DFT results

Q: What does r2SCAN+rVV10 give for polar orthorhombic (Pca21) HfO2 with Sr on 3.12% of the cation sites and compensating vacancies on 1.56% of the O sites (clamped to the polar phase's (001) plane at +2% biaxial strain, in its own lowest orientation, one quasi-random Hf31SrO63 cell)?
A: The Sr effective coordination number is 6.2, the average bond length l_av of Sr is 2.449 Å, the Hf effective coordination number is 6.6, the average bond length l_av of Hf is 2.135 Å, the O effective coordination number is 3.3 and the average bond length l_av of O is 2.136 Å.

Q: What does r2SCAN+rVV10 give for tetragonal (P42/nmc) ZrO2 with Sr on 3.12% of the cation sites, compensating vacancies on 1.56% of the O sites and uncompensated vacancies on 3.12% of the O sites (stress-free, one quasi-random Zr31SrO61 cell)?
A: The Sr effective coordination number is 6.9, the average bond length l_av of Sr is 2.447 Å, the Zr effective coordination number is 6.4, the average bond length l_av of Zr is 2.151 Å, the O effective coordination number is 3.3 and the average bond length l_av of O is 2.154 Å.